First-principles data

Ru(CH<sub>3</sub>)F<sub>4</sub>/Ru(0001) adsorption system by rev-vdW-DF2 (remark: some starts fell apart, so it may be short-lived) -> shortest Ru_ads–Ru_surf distance 2.53 Å, closest C(ads)–Ru(surf) contact 2.33 Å, closest H(ads)–Ru(surf) contact 1.84 Å, closest F(ads)–Ru(surf) contact 2.03 Å, Ru–C bond length in the adsorbate 2.04 Å, longest carbon-hydrogen bond length in the adsorbate 1.20 Å